First-principles data

thallium calcium oxide Tl2CaO2 [R-3m] by r²SCAN+rVV10, averaged at 300 K → average effective mass of holes 0.87 m_0
monoclinic GaAlO3 by r²SCAN, averaged at 300 K → average effective mass of holes 3.49 m_0